Simulation summary

DFT-HSE06 run on potassium silver carbide KAgC2 (space group P4/mmm), (110) surface, 12.0 Å thin film finished: calculated lowest direct band-gap energy E_dir = 3.551 eV